Computed values

PET-OMat-S (machine-learned potential) gives Al2BP3 (P3m1, #156) (-1.6% biaxial strain in the (0001) plane) a mean atomic volume of 17.4 Å³/atom.